compound  system  functional  calculated smallest direct gap [eV]
WMoS₄  two-dimensional (2D) nanosheet, keeping the WMoSe₄ lattice  DFT (PBE)  1.308